Calculations on Zn diffusion along the (11-22)[1-100] symmetric tilt grain boundary in hcp Ru with r2SCAN (remark: this method missed its lab check) yield a vacancy-mediated migration barrier of substitutional Zn on Ru sites along [1-100], as an Zn–vacancy pair of 1.88 eV and a vacancy-mediated migration barrier of substitutional Zn on Ru sites along [11-2-3], as an Zn–vacancy pair of 1.40 eV.